Computed values

r²SCAN+rVV10 gives orthorhombic GaZr$_{2}$Te in No. 63 a modulus of rigidity (G) of 51.0 GPa, a Young's modulus (Y) of 122 GPa, a Poisson ratio (ν) of 0.19, a D$_{calc}$ of 7.12 g/cm3, a B of 54.2 GPa and a universal elastic anisotropy (A$_{U}$) of 2.0.

r2SCAN predicts that monoclinic Zn$_{2}$CuLa$_{2}$ in No. 12 has a modulus of rigidity (G) of 16.9 GPa, a Young's modulus (Y) of 45.7 GPa, a Poisson ratio (ν) of 0.35, a D$_{calc}$ of 6.77 g/cm3, a B of 51.6 GPa and a universal elastic anisotropy (A$_{U}$) of 0.99.